Relaxed structures from a DFT study of an adlayer of atomic Al on Al-terminated D023-ZrAl3(110)

They can include metastable forms and reference structures, such as a clean host or a free molecule. Learned potentials proposed many of the starting structures, and made any amorphous part.

A slab (Al84Zr18), relaxed in rev-vdW-DF2 with the first 48 atoms held:
102
Lattice="12.1265 0 0 -0.2084 12.1247 0 0 0 25" pbc="T T F"
Al 6.063 0 6
Al 0.993 1.01 6
Al 8.05 2.021 6
Al 2.979 3.031 6
Al 10.036 4.042 6
Al 4.966 5.052 6
Al -0.104 6.062 6
Al 6.952 7.073 6
Al 1.882 8.083 6
Al 8.938 9.094 6
Al 3.869 10.104 6
Al 10.925 11.114 6
Al 3.529 0.505 7.417
Zr 10.662 1.439 7.417
Zr 5.437 2.602 7.417
Al 0.444 3.537 7.417
Al 7.502 4.546 7.417
Zr 2.508 5.481 7.417
Zr 9.41 6.644 7.417
Al 4.416 7.579 7.417
Al 11.474 8.588 7.417
Zr 6.481 9.523 7.417
Zr 1.256 10.685 7.417
Al 8.389 11.62 7.417
Al 6.063 0 8.834
Al 0.993 1.01 8.834
Al 8.05 2.021 8.834
Al 2.979 3.031 8.834
Al 10.036 4.042 8.834
Al 4.966 5.052 8.834
Al -0.104 6.062 8.834
Al 6.952 7.073 8.834
Al 1.882 8.083 8.834
Al 8.938 9.094 8.834
Al 3.869 10.104 8.834
Al 10.925 11.114 8.834
Zr 3.451 0.581 10.25
Al 10.584 1.516 10.25
Al 5.515 2.525 10.25
Zr 0.522 3.46 10.25
Zr 7.423 4.623 10.25
Al 2.43 5.558 10.25
Al 9.488 6.567 10.25
Zr 4.495 7.502 10.25
Zr 11.396 8.665 10.25
Al 6.403 9.599 10.25
Al 1.334 10.608 10.25
Zr 8.467 11.543 10.25
Al 6.059 0.008 11.605
Al 8.041 2.025 11.605
Al 10.032 4.05 11.605
Al 12.014 6.066 11.605
Al 1.878 8.092 11.605
Al 3.86 10.108 11.605
Al 1.001 1.017 11.707
Al 2.974 3.024 11.708
Al 4.973 5.058 11.707
Al 6.946 7.065 11.708
Al 8.946 9.1 11.707
Al 10.919 11.107 11.708
Zr 10.644 1.457 13.109
Zr 5.452 2.588 13.1
Zr 2.491 5.499 13.109
Zr 9.425 6.63 13.1
Zr 6.463 9.54 13.109
Zr 1.271 10.671 13.1
Al 3.493 0.54 13.201
Al 0.471 3.511 13.171
Al 7.466 4.582 13.201
Al 4.444 7.552 13.171
Al 11.439 8.623 13.201
Al 8.416 11.594 13.171
Al 8.093 2.015 14.311
Al 10.044 3.999 14.311
Al -0.06 6.056 14.311
Al 1.89 8.04 14.311
Al 3.912 10.098 14.311
Al 5.863 12.082 14.311
Al 0.988 1.071 14.512
Al 2.921 3.037 14.512
Al 4.961 5.112 14.512
Al 6.893 7.079 14.512
Al 8.934 9.154 14.512
Al 10.866 11.12 14.512
Al 4.513 1.491 15.959
Al 6.535 3.548 15.958
Al 8.486 5.533 15.959
Al 10.508 7.589 15.958
Al 0.332 9.574 15.959
Al 2.354 11.631 15.958
Al 9.672 0.594 16.202
Al 11.494 2.448 16.2
Al 1.518 4.636 16.202
Al 3.341 6.489 16.2
Al 5.491 8.677 16.202
Al 7.313 10.531 16.2
Al 7.028 1.041 16.663
Al 11.001 5.083 16.663
Al 2.847 9.124 16.663
Al 1.995 2.016 16.933
Al 5.968 6.057 16.933
Al 9.94 10.099 16.933

A slab (Al84Zr18), relaxed in rev-vdW-DF2 with the first 48 atoms held:
102
Lattice="12.1265 0 0 -0.2084 12.1247 0 0 0 25" pbc="T T F"
Al 6.063 0 6
Al 0.993 1.01 6
Al 8.05 2.021 6
Al 2.979 3.031 6
Al 10.036 4.042 6
Al 4.966 5.052 6
Al -0.104 6.062 6
Al 6.952 7.073 6
Al 1.882 8.083 6
Al 8.938 9.094 6
Al 3.869 10.104 6
Al 10.925 11.114 6
Al 3.529 0.505 7.417
Zr 10.662 1.439 7.417
Zr 5.437 2.602 7.417
Al 0.444 3.537 7.417
Al 7.502 4.546 7.417
Zr 2.508 5.481 7.417
Zr 9.41 6.644 7.417
Al 4.416 7.579 7.417
Al 11.474 8.588 7.417
Zr 6.481 9.523 7.417
Zr 1.256 10.685 7.417
Al 8.389 11.62 7.417
Al 6.063 0 8.834
Al 0.993 1.01 8.834
Al 8.05 2.021 8.834
Al 2.979 3.031 8.834
Al 10.036 4.042 8.834
Al 4.966 5.052 8.834
Al -0.104 6.062 8.834
Al 6.952 7.073 8.834
Al 1.882 8.083 8.834
Al 8.938 9.094 8.834
Al 3.869 10.104 8.834
Al 10.925 11.114 8.834
Zr 3.451 0.581 10.25
Al 10.584 1.516 10.25
Al 5.515 2.525 10.25
Zr 0.522 3.46 10.25
Zr 7.423 4.623 10.25
Al 2.43 5.558 10.25
Al 9.488 6.567 10.25
Zr 4.495 7.502 10.25
Zr 11.396 8.665 10.25
Al 6.403 9.599 10.25
Al 1.334 10.608 10.25
Zr 8.467 11.543 10.25
Al 6.067 0.003 11.594
Al 8.05 2.024 11.604
Al 10.037 4.044 11.606
Al 12.019 6.061 11.586
Al 1.874 8.083 11.606
Al 3.862 10.104 11.617
Al 1.01 1.024 11.726
Al 2.984 3.026 11.701
Al 4.975 5.056 11.714
Al 6.933 7.059 11.719
Al 8.933 9.096 11.69
Al 10.916 11.108 11.711
Zr 10.651 1.456 13.115
Zr 5.466 2.571 13.11
Zr 2.502 5.493 13.118
Zr 9.409 6.645 13.105
Zr 6.451 9.543 13.08
Zr 1.269 10.664 13.093
Al 3.515 0.505 13.191
Al 0.494 3.491 13.201
Al 7.477 4.579 13.199
Al 4.419 7.574 13.2
Al 11.424 8.627 13.191
Al 8.415 11.606 13.161
Al 8.098 2.002 14.304
Al 10.074 4.008 14.322
Al 12.019 6.073 14.278
Al 1.821 8.134 14.323
Al 5.896 12.064 14.285
Al 3.868 10.128 14.366
Al 2.989 2.973 14.49
Al 4.991 5.063 14.526
Al 8.896 9.199 14.483
Al 10.904 11.082 14.543
Al 1.019 1.02 14.563
Al 6.899 7.105 14.565
Al 4.513 1.371 15.975
Al 6.532 3.51 16.017
Al 1.526 4.538 16.014
Al 8.469 5.48 15.967
Al 3.416 6.638 15.968
Al 10.353 7.606 15.98
Al 2.328 11.497 16.121
Al 9.729 0.647 16.166
Al 5.267 8.634 16.152
Al 7.174 10.408 16.244
Al 11.558 2.502 16.265
Al 0.415 9.713 16.315
Al 7.059 0.985 16.648
Al 11.014 5.113 16.793
Al 0.871 7.055 16.786
Al 9.858 10.13 16.908
Al 2.038 2.002 16.964
Al 5.954 6.047 17.001

A slab (Al84Zr18), relaxed in rev-vdW-DF2 with the first 48 atoms held:
102
Lattice="12.1265 0 0 -0.2084 12.1247 0 0 0 25" pbc="T T F"
Al 6.063 0 6
Al 0.993 1.01 6
Al 8.05 2.021 6
Al 2.979 3.031 6
Al 10.036 4.042 6
Al 4.966 5.052 6
Al -0.104 6.062 6
Al 6.952 7.073 6
Al 1.882 8.083 6
Al 8.938 9.094 6
Al 3.869 10.104 6
Al 10.925 11.114 6
Al 3.529 0.505 7.417
Zr 10.662 1.439 7.417
Zr 5.437 2.602 7.417
Al 0.444 3.537 7.417
Al 7.502 4.546 7.417
Zr 2.508 5.481 7.417
Zr 9.41 6.644 7.417
Al 4.416 7.579 7.417
Al 11.474 8.588 7.417
Zr 6.481 9.523 7.417
Zr 1.256 10.685 7.417
Al 8.389 11.62 7.417
Al 6.063 0 8.834
Al 0.993 1.01 8.834
Al 8.05 2.021 8.834
Al 2.979 3.031 8.834
Al 10.036 4.042 8.834
Al 4.966 5.052 8.834
Al -0.104 6.062 8.834
Al 6.952 7.073 8.834
Al 1.882 8.083 8.834
Al 8.938 9.094 8.834
Al 3.869 10.104 8.834
Al 10.925 11.114 8.834
Zr 3.451 0.581 10.25
Al 10.584 1.516 10.25
Al 5.515 2.525 10.25
Zr 0.522 3.46 10.25
Zr 7.423 4.623 10.25
Al 2.43 5.558 10.25
Al 9.488 6.567 10.25
Zr 4.495 7.502 10.25
Zr 11.396 8.665 10.25
Al 6.403 9.599 10.25
Al 1.334 10.608 10.25
Zr 8.467 11.543 10.25
Al 6.06 0.01 11.581
Al 8.046 2.016 11.609
Al 10.044 4.033 11.611
Al -0.094 6.059 11.581
Al 1.878 8.08 11.609
Al 3.86 10.112 11.611
Al 1.006 1.024 11.722
Al 2.976 3.027 11.713
Al 4.971 5.057 11.706
Al 6.944 7.065 11.695
Al 8.937 9.092 11.681
Al 10.919 11.108 11.697
Zr 10.645 1.437 13.097
Zr 5.458 2.598 13.129
Zr 2.504 5.501 13.13
Zr 9.446 6.617 13.066
Zr 6.454 9.559 13.066
Zr 1.253 10.669 13.097
Al 3.472 0.549 13.202
Al 0.489 3.481 13.202
Al 7.497 4.572 13.2
Al 4.442 7.575 13.2
Al 11.435 8.618 13.186
Al 8.421 11.582 13.186
Al 8.11 1.997 14.314
Al 10.087 4.026 14.35
Al 12.011 6.065 14.252
Al 1.858 8.143 14.314
Al 3.852 10.155 14.35
Al 5.858 12.113 14.252
Al 2.963 3.014 14.537
Al 4.985 5.072 14.523
Al 6.938 7.058 14.509
Al 8.952 9.107 14.48
Al 1.004 1.022 14.564
Al 10.891 11.08 14.551
Al 4.48 1.405 15.996
Al 6.569 3.545 15.998
Al 1.327 4.503 15.996
Al 8.56 5.466 16.027
Al 3.432 6.629 15.998
Al 10.387 7.414 16.028
Al 5.318 8.653 16.027
Al 7.235 10.513 16.028
Al 11.487 2.527 16.12
Al 2.329 11.529 16.12
Al 9.711 0.596 16.279
Al 0.429 9.719 16.279
Al 7.028 1.013 16.642
Al 0.893 7.044 16.642
Al 1.966 2 16.997
Al 5.954 6.058 17.026
Al 9.861 10.032 16.965
Al 7.874 8.01 17.112

A slab (Al84Zr18), relaxed in rev-vdW-DF2 with the first 48 atoms held:
102
Lattice="12.1265 0 0 -0.2084 12.1247 0 0 0 25" pbc="T T F"
Al 6.063 0 6
Al 0.993 1.01 6
Al 8.05 2.021 6
Al 2.979 3.031 6
Al 10.036 4.042 6
Al 4.966 5.052 6
Al -0.104 6.062 6
Al 6.952 7.073 6
Al 1.882 8.083 6
Al 8.938 9.094 6
Al 3.869 10.104 6
Al 10.925 11.114 6
Al 3.529 0.505 7.417
Zr 10.662 1.439 7.417
Zr 5.437 2.602 7.417
Al 0.444 3.537 7.417
Al 7.502 4.546 7.417
Zr 2.508 5.481 7.417
Zr 9.41 6.644 7.417
Al 4.416 7.579 7.417
Al 11.474 8.588 7.417
Zr 6.481 9.523 7.417
Zr 1.256 10.685 7.417
Al 8.389 11.62 7.417
Al 6.063 0 8.834
Al 0.993 1.01 8.834
Al 8.05 2.021 8.834
Al 2.979 3.031 8.834
Al 10.036 4.042 8.834
Al 4.966 5.052 8.834
Al -0.104 6.062 8.834
Al 6.952 7.073 8.834
Al 1.882 8.083 8.834
Al 8.938 9.094 8.834
Al 3.869 10.104 8.834
Al 10.925 11.114 8.834
Zr 3.451 0.581 10.25
Al 10.584 1.516 10.25
Al 5.515 2.525 10.25
Zr 0.522 3.46 10.25
Zr 7.423 4.623 10.25
Al 2.43 5.558 10.25
Al 9.488 6.567 10.25
Zr 4.495 7.502 10.25
Zr 11.396 8.665 10.25
Al 6.403 9.599 10.25
Al 1.334 10.608 10.25
Zr 8.467 11.543 10.25
Al 6.066 0.008 11.614
Al 8.046 2.025 11.589
Al 10.032 4.045 11.594
Al 12.018 6.062 11.611
Al 1.879 8.088 11.601
Al 3.864 10.102 11.599
Al 1 1.003 11.708
Al 2.982 3.03 11.718
Al 4.97 5.062 11.701
Al 6.948 7.073 11.7
Al 8.949 9.105 11.714
Al 10.928 11.107 11.682
Zr 10.656 1.439 13.082
Zr 5.455 2.603 13.103
Zr 2.486 5.501 13.093
Zr 9.419 6.639 13.113
Zr 6.463 9.548 13.098
Zr 1.277 10.652 13.089
Al 3.504 0.542 13.21
Al 0.496 3.476 13.218
Al 7.452 4.599 13.199
Al 4.427 7.566 13.155
Al 11.454 8.602 13.188
Al 8.415 11.604 13.171
Al 8.068 2.042 14.281
Al 10.024 4.041 14.307
Al -0.066 6.051 14.335
Al 1.894 8.038 14.299
Al 3.916 10.09 14.297
Al 5.881 12.087 14.345
Al 10.883 11.064 14.45
Al 1.018 0.985 14.545
Al 4.943 5.151 14.493
Al 6.85 7.093 14.493
Al 8.917 9.163 14.548
Al 2.947 3.023 14.581
Al 9.711 0.562 16.023
Al 4.518 1.469 16.018
Al 11.643 2.534 16.026
Al 6.44 3.59 16.026
Al 8.461 5.667 16.027
Al 10.542 7.611 15.968
Al 0.381 9.638 15.975
Al 2.455 11.67 16.012
Al 1.439 4.537 16.175
Al 3.239 6.421 16.209
Al 5.538 8.763 16.192
Al 7.372 10.603 16.336
Al 2.878 9.102 16.648
Al 7.079 1.093 16.763
Al 10.977 5.112 16.824
Al 9.079 3.078 16.921
Al 5.891 6.124 16.924
Al 10.002 10.135 16.948

A slab (Al87Zr18), relaxed in rev-vdW-DF2 with the first 48 atoms held:
105
Lattice="12.1265 0 0 -0.2084 12.1247 0 0 0 25" pbc="T T F"
Al 6.063 0 6
Al 0.993 1.01 6
Al 8.05 2.021 6
Al 2.979 3.031 6
Al 10.036 4.042 6
Al 4.966 5.052 6
Al -0.104 6.062 6
Al 6.952 7.073 6
Al 1.882 8.083 6
Al 8.938 9.094 6
Al 3.869 10.104 6
Al 10.925 11.114 6
Al 3.529 0.505 7.417
Zr 10.662 1.439 7.417
Zr 5.437 2.602 7.417
Al 0.444 3.537 7.417
Al 7.502 4.546 7.417
Zr 2.508 5.481 7.417
Zr 9.41 6.644 7.417
Al 4.416 7.579 7.417
Al 11.474 8.588 7.417
Zr 6.481 9.523 7.417
Zr 1.256 10.685 7.417
Al 8.389 11.62 7.417
Al 6.063 0 8.834
Al 0.993 1.01 8.834
Al 8.05 2.021 8.834
Al 2.979 3.031 8.834
Al 10.036 4.042 8.834
Al 4.966 5.052 8.834
Al -0.104 6.062 8.834
Al 6.952 7.073 8.834
Al 1.882 8.083 8.834
Al 8.938 9.094 8.834
Al 3.869 10.104 8.834
Al 10.925 11.114 8.834
Zr 3.451 0.581 10.25
Al 10.584 1.516 10.25
Al 5.515 2.525 10.25
Zr 0.522 3.46 10.25
Zr 7.423 4.623 10.25
Al 2.43 5.558 10.25
Al 9.488 6.567 10.25
Zr 4.495 7.502 10.25
Zr 11.396 8.665 10.25
Al 6.403 9.599 10.25
Al 1.334 10.608 10.25
Zr 8.467 11.543 10.25
Al 6.066 0.007 11.602
Al 8.042 2.017 11.603
Al 10.039 4.049 11.602
Al 12.014 6.059 11.603
Al 1.885 8.09 11.602
Al 3.861 10.1 11.603
Al 0.991 1.008 11.684
Al 2.982 3.033 11.684
Al 4.964 5.049 11.684
Al 6.955 7.075 11.684
Al 8.936 9.091 11.684
Al 10.927 11.116 11.684
Zr 10.64 1.461 13.092
Zr 5.447 2.59 13.096
Zr 2.486 5.502 13.092
Zr 9.42 6.632 13.096
Zr 6.459 9.544 13.092
Zr 1.266 10.674 13.096
Al 3.492 0.539 13.206
Al 0.476 3.505 13.179
Al 7.465 4.58 13.206
Al 4.45 7.546 13.179
Al 11.437 8.622 13.206
Al 8.422 11.588 13.179
Al 8.06 2.027 14.3
Al 10.034 4.031 14.296
Al -0.094 6.068 14.299
Al 1.879 8.072 14.296
Al 3.879 10.11 14.3
Al 5.852 12.114 14.296
Al 1.025 1.074 14.472
Al 2.916 2.997 14.472
Al 4.998 5.115 14.472
Al 6.89 7.038 14.472
Al 8.97 9.157 14.472
Al 10.862 11.08 14.471
Al 4.499 1.464 16.02
Al 6.54 3.548 16.026
Al 8.472 5.506 16.021
Al 10.513 7.59 16.024
Al 0.318 9.548 16.021
Al 2.359 11.631 16.025
Al 9.606 0.581 16.057
Al 11.488 2.5 16.058
Al 1.452 4.624 16.057
Al 3.335 6.541 16.056
Al 5.425 8.665 16.057
Al 7.307 10.583 16.057
Al 7.04 1.02 16.724
Al 11.012 5.063 16.725
Al 2.859 9.104 16.724
Al 3.971 4.029 16.997
Al 7.944 8.069 16.997
Al 11.916 12.111 16.998
Al 1.95 2.048 17.099
Al 5.923 6.089 17.099
Al 9.894 10.13 17.099

A slab (Al87Zr18), relaxed in rev-vdW-DF2 with the first 48 atoms held:
105
Lattice="12.1265 0 0 -0.2084 12.1247 0 0 0 25" pbc="T T F"
Al 6.063 0 6
Al 0.993 1.01 6
Al 8.05 2.021 6
Al 2.979 3.031 6
Al 10.036 4.042 6
Al 4.966 5.052 6
Al -0.104 6.062 6
Al 6.952 7.073 6
Al 1.882 8.083 6
Al 8.938 9.094 6
Al 3.869 10.104 6
Al 10.925 11.114 6
Al 3.529 0.505 7.417
Zr 10.662 1.439 7.417
Zr 5.437 2.602 7.417
Al 0.444 3.537 7.417
Al 7.502 4.546 7.417
Zr 2.508 5.481 7.417
Zr 9.41 6.644 7.417
Al 4.416 7.579 7.417
Al 11.474 8.588 7.417
Zr 6.481 9.523 7.417
Zr 1.256 10.685 7.417
Al 8.389 11.62 7.417
Al 6.063 0 8.834
Al 0.993 1.01 8.834
Al 8.05 2.021 8.834
Al 2.979 3.031 8.834
Al 10.036 4.042 8.834
Al 4.966 5.052 8.834
Al -0.104 6.062 8.834
Al 6.952 7.073 8.834
Al 1.882 8.083 8.834
Al 8.938 9.094 8.834
Al 3.869 10.104 8.834
Al 10.925 11.114 8.834
Zr 3.451 0.581 10.25
Al 10.584 1.516 10.25
Al 5.515 2.525 10.25
Zr 0.522 3.46 10.25
Zr 7.423 4.623 10.25
Al 2.43 5.558 10.25
Al 9.488 6.567 10.25
Zr 4.495 7.502 10.25
Zr 11.396 8.665 10.25
Al 6.403 9.599 10.25
Al 1.334 10.608 10.25
Zr 8.467 11.543 10.25
Al 6.067 0.007 11.587
Al 8.055 2.015 11.612
Al 10.037 4.04 11.62
Al 12.018 6.061 11.595
Al 1.881 8.094 11.608
Al 3.856 10.108 11.614
Al 0.998 1.018 11.707
Al 2.987 3.032 11.678
Al 4.97 5.046 11.681
Al 6.95 7.071 11.689
Al 8.932 9.093 11.684
Al 10.917 11.112 11.703
Zr 10.659 1.457 13.115
Zr 5.474 2.585 13.085
Zr 2.501 5.497 13.073
Zr 9.417 6.624 13.074
Zr 6.436 9.539 13.092
Zr 1.243 10.696 13.128
Al 3.493 0.544 13.199
Al 0.484 3.519 13.193
Al 7.495 4.561 13.214
Al 4.44 7.541 13.207
Al 11.418 8.629 13.21
Al 8.408 11.591 13.156
Al 8.1 1.994 14.325
Al -0.105 6.067 14.301
Al 1.867 8.083 14.322
Al 3.871 10.118 14.329
Al 5.869 12.113 14.266
Al 10.068 4.018 14.355
Al 1.003 1.095 14.548
Al 2.964 2.982 14.462
Al 5.003 5.08 14.476
Al 6.915 7.047 14.509
Al 8.934 9.156 14.464
Al 10.801 11.112 14.512
Al 4.557 1.438 16.025
Al 1.469 4.573 15.994
Al 10.432 7.555 15.993
Al 0.256 9.619 16.032
Al 7.216 10.523 16.038
Al 2.346 11.614 16.014
Al 6.551 3.524 16.051
Al 8.51 5.503 16.07
Al 3.367 6.51 16.083
Al 5.351 8.6 16.147
Al 9.707 0.636 16.243
Al 11.54 2.501 16.288
Al 7.087 0.977 16.709
Al 2.764 9.092 16.82
Al 11.062 5.075 16.89
Al 9.824 10.11 17.021
Al 2.034 2.021 17.051
Al 3.972 3.982 17.058
Al 5.928 6.031 17.128
Al 0.829 7.065 17.082
Al 7.921 8.059 17.083

A slab (Al87Zr18), relaxed in rev-vdW-DF2 with the first 48 atoms held:
105
Lattice="12.1265 0 0 -0.2084 12.1247 0 0 0 25" pbc="T T F"
Al 6.063 0 6
Al 0.993 1.01 6
Al 8.05 2.021 6
Al 2.979 3.031 6
Al 10.036 4.042 6
Al 4.966 5.052 6
Al -0.104 6.062 6
Al 6.952 7.073 6
Al 1.882 8.083 6
Al 8.938 9.094 6
Al 3.869 10.104 6
Al 10.925 11.114 6
Al 3.529 0.505 7.417
Zr 10.662 1.439 7.417
Zr 5.437 2.602 7.417
Al 0.444 3.537 7.417
Al 7.502 4.546 7.417
Zr 2.508 5.481 7.417
Zr 9.41 6.644 7.417
Al 4.416 7.579 7.417
Al 11.474 8.588 7.417
Zr 6.481 9.523 7.417
Zr 1.256 10.685 7.417
Al 8.389 11.62 7.417
Al 6.063 0 8.834
Al 0.993 1.01 8.834
Al 8.05 2.021 8.834
Al 2.979 3.031 8.834
Al 10.036 4.042 8.834
Al 4.966 5.052 8.834
Al -0.104 6.062 8.834
Al 6.952 7.073 8.834
Al 1.882 8.083 8.834
Al 8.938 9.094 8.834
Al 3.869 10.104 8.834
Al 10.925 11.114 8.834
Zr 3.451 0.581 10.25
Al 10.584 1.516 10.25
Al 5.515 2.525 10.25
Zr 0.522 3.46 10.25
Zr 7.423 4.623 10.25
Al 2.43 5.558 10.25
Al 9.488 6.567 10.25
Zr 4.495 7.502 10.25
Zr 11.396 8.665 10.25
Al 6.403 9.599 10.25
Al 1.334 10.608 10.25
Zr 8.467 11.543 10.25
Al 6.064 0.001 11.61
Al 8.051 2.021 11.61
Al 10.036 4.043 11.61
Al -0.103 6.063 11.61
Al 1.883 8.084 11.61
Al 3.869 10.104 11.61
Al 1.009 1.026 11.715
Al 2.984 3.036 11.69
Al 4.982 5.068 11.715
Al 6.956 7.077 11.69
Al 8.954 9.11 11.715
Al 10.929 11.119 11.69
Zr 10.659 1.451 13.085
Zr 5.449 2.599 13.085
Zr 2.505 5.493 13.085
Zr 9.422 6.64 13.085
Zr 6.477 9.535 13.085
Zr 1.268 10.682 13.085
Al 3.514 0.524 13.18
Al 0.464 3.523 13.18
Al 7.487 4.566 13.18
Al 4.437 7.564 13.18
Al 11.459 8.607 13.18
Al 8.409 11.606 13.18
Al 8.045 1.967 14.361
Al 9.982 4.037 14.361
Al 12.018 6.008 14.361
Al 1.828 8.078 14.361
Al 3.864 10.05 14.361
Al 5.801 12.12 14.361
Al 2.942 2.994 14.501
Al 6.915 7.035 14.501
Al 10.888 11.077 14.501
Al 1.009 1.026 14.597
Al 4.981 5.068 14.598
Al 8.954 9.109 14.597
Al 9.928 0.828 16.054
Al 4.838 1.857 16.054
Al 11.802 2.863 16.096
Al 6.84 3.766 16.096
Al 1.774 4.869 16.054
Al 8.811 5.899 16.054
Al 3.648 6.904 16.096
Al 10.813 7.807 16.096
Al 5.747 8.911 16.054
Al 0.657 9.94 16.054
Al 7.621 10.946 16.096
Al 2.659 11.849 16.096
Al 2.145 2.182 17.029
Al 6.118 6.224 17.029
Al 10.09 10.265 17.029
Al 7.41 1.371 17.229
Al 9.397 3.391 17.229
Al 11.383 5.412 17.229
Al 1.243 7.432 17.229
Al 3.229 9.454 17.229
Al 5.216 11.474 17.229

A slab (Al87Zr18), relaxed in rev-vdW-DF2 with the first 48 atoms held:
105
Lattice="12.1265 0 0 -0.2084 12.1247 0 0 0 25" pbc="T T F"
Al 6.063 0 6
Al 0.993 1.01 6
Al 8.05 2.021 6
Al 2.979 3.031 6
Al 10.036 4.042 6
Al 4.966 5.052 6
Al -0.104 6.062 6
Al 6.952 7.073 6
Al 1.882 8.083 6
Al 8.938 9.094 6
Al 3.869 10.104 6
Al 10.925 11.114 6
Al 3.529 0.505 7.417
Zr 10.662 1.439 7.417
Zr 5.437 2.602 7.417
Al 0.444 3.537 7.417
Al 7.502 4.546 7.417
Zr 2.508 5.481 7.417
Zr 9.41 6.644 7.417
Al 4.416 7.579 7.417
Al 11.474 8.588 7.417
Zr 6.481 9.523 7.417
Zr 1.256 10.685 7.417
Al 8.389 11.62 7.417
Al 6.063 0 8.834
Al 0.993 1.01 8.834
Al 8.05 2.021 8.834
Al 2.979 3.031 8.834
Al 10.036 4.042 8.834
Al 4.966 5.052 8.834
Al -0.104 6.062 8.834
Al 6.952 7.073 8.834
Al 1.882 8.083 8.834
Al 8.938 9.094 8.834
Al 3.869 10.104 8.834
Al 10.925 11.114 8.834
Zr 3.451 0.581 10.25
Al 10.584 1.516 10.25
Al 5.515 2.525 10.25
Zr 0.522 3.46 10.25
Zr 7.423 4.623 10.25
Al 2.43 5.558 10.25
Al 9.488 6.567 10.25
Zr 4.495 7.502 10.25
Zr 11.396 8.665 10.25
Al 6.403 9.599 10.25
Al 1.334 10.608 10.25
Zr 8.467 11.543 10.25
Al 6.061 0.002 11.62
Al 8.04 2.023 11.594
Al 10.029 4.05 11.609
Al 12.02 6.064 11.614
Al 1.891 8.08 11.596
Al 3.874 10.101 11.61
Al 0.995 1.011 11.69
Al 2.974 3.023 11.696
Al 4.968 5.05 11.683
Al 6.943 7.068 11.715
Al 8.943 9.102 11.711
Al 10.931 11.116 11.678
Zr 10.64 1.46 13.068
Zr 5.428 2.59 13.103
Zr 2.498 5.471 13.092
Zr 9.416 6.654 13.112
Zr 6.471 9.545 13.118
Zr 1.284 10.661 13.073
Al 3.508 0.506 13.202
Al 0.451 3.51 13.209
Al 7.473 4.583 13.18
Al 4.431 7.56 13.152
Al 11.452 8.622 13.211
Al 8.421 11.608 13.191
Al 8.038 2.046 14.305
Al 10 4.06 14.347
Al 1.911 8.051 14.314
Al 3.905 10.053 14.336
Al 12.018 6.074 14.36
Al 5.889 12.094 14.35
Al 1.016 1.039 14.503
Al 2.951 3.005 14.543
Al 5.009 5.12 14.457
Al 6.874 7.078 14.542
Al 10.898 11.094 14.459
Al 8.933 9.177 14.563
Al 9.671 0.61 16.008
Al 4.525 1.424 16.021
Al 6.429 3.569 16.042
Al 0.392 9.647 16.015
Al 11.546 2.559 16.094
Al 1.4 4.549 16.107
Al 8.518 5.649 16.082
Al 3.367 6.438 16.055
Al 10.488 7.615 16.105
Al 2.372 11.563 16.051
Al 5.534 8.732 16.257
Al 7.367 10.617 16.371
Al 7.097 1.119 16.82
Al 2.891 9.005 16.87
Al 5.922 6.085 16.985
Al 0.055 0.052 17.133
Al 2.002 2.015 17.07
Al 9.026 3.129 17.087
Al 0.896 7.077 17.11
Al 10.008 10.186 17.053
Al 11.006 5.114 17.158

A slab (Al90Zr18), relaxed in rev-vdW-DF2 with the first 48 atoms held:
108
Lattice="12.1265 0 0 -0.2084 12.1247 0 0 0 25" pbc="T T F"
Al 6.063 0 6
Al 0.993 1.01 6
Al 8.05 2.021 6
Al 2.979 3.031 6
Al 10.036 4.042 6
Al 4.966 5.052 6
Al -0.104 6.062 6
Al 6.952 7.073 6
Al 1.882 8.083 6
Al 8.938 9.094 6
Al 3.869 10.104 6
Al 10.925 11.114 6
Al 3.529 0.505 7.417
Zr 10.662 1.439 7.417
Zr 5.437 2.602 7.417
Al 0.444 3.537 7.417
Al 7.502 4.546 7.417
Zr 2.508 5.481 7.417
Zr 9.41 6.644 7.417
Al 4.416 7.579 7.417
Al 11.474 8.588 7.417
Zr 6.481 9.523 7.417
Zr 1.256 10.685 7.417
Al 8.389 11.62 7.417
Al 6.063 0 8.834
Al 0.993 1.01 8.834
Al 8.05 2.021 8.834
Al 2.979 3.031 8.834
Al 10.036 4.042 8.834
Al 4.966 5.052 8.834
Al -0.104 6.062 8.834
Al 6.952 7.073 8.834
Al 1.882 8.083 8.834
Al 8.938 9.094 8.834
Al 3.869 10.104 8.834
Al 10.925 11.114 8.834
Zr 3.451 0.581 10.25
Al 10.584 1.516 10.25
Al 5.515 2.525 10.25
Zr 0.522 3.46 10.25
Zr 7.423 4.623 10.25
Al 2.43 5.558 10.25
Al 9.488 6.567 10.25
Zr 4.495 7.502 10.25
Zr 11.396 8.665 10.25
Al 6.403 9.599 10.25
Al 1.334 10.608 10.25
Zr 8.467 11.543 10.25
Al 6.063 0.001 11.637
Al 8.05 2.021 11.636
Al 10.036 4.042 11.637
Al -0.103 6.063 11.636
Al 1.882 8.084 11.637
Al 3.869 10.104 11.636
Al 0.996 1.014 11.688
Al 2.978 3.03 11.686
Al 4.969 5.055 11.688
Al 6.951 7.071 11.686
Al 8.942 9.097 11.688
Al 10.924 11.113 11.686
Zr 10.661 1.442 13.016
Zr 5.44 2.601 13.016
Zr 2.507 5.483 13.016
Zr 9.412 6.643 13.016
Zr 6.48 9.525 13.016
Zr 1.258 10.684 13.016
Al 3.501 0.534 13.215
Al 0.474 3.509 13.216
Al 7.474 4.575 13.215
Al 4.447 7.551 13.215
Al 11.446 8.617 13.215
Al 8.42 11.592 13.216
Al 6.062 0.002 14.417
Al 8.05 2.021 14.416
Al 10.035 4.043 14.417
Al -0.103 6.062 14.415
Al 1.881 8.085 14.417
Al 3.869 10.104 14.415
Al 1.001 1.019 14.574
Al 2.968 3.02 14.568
Al 4.974 5.061 14.574
Al 6.941 7.062 14.568
Al 8.946 9.103 14.574
Al 10.914 11.103 14.568
Al 10.584 1.495 16
Al 5.493 2.527 16
Al 2.429 5.536 16
Al 9.466 6.569 16
Al 6.403 9.578 15.999
Al 1.312 10.61 15.999
Al 3.514 0.495 16.133
Al 0.431 3.525 16.136
Al 7.487 4.537 16.133
Al 4.404 7.566 16.134
Al 11.46 8.579 16.133
Al 8.377 11.608 16.136
Al 8.04 2.014 17.24
Al 10.025 4.035 17.242
Al 12.013 6.056 17.24
Al 1.871 8.077 17.242
Al 3.86 10.097 17.239
Al 5.844 12.118 17.242
Al 2.97 3.025 17.344
Al 6.943 7.067 17.344
Al 10.916 11.108 17.344
Al 0.984 1.005 17.353
Al 4.957 5.047 17.353
Al 8.93 9.088 17.354
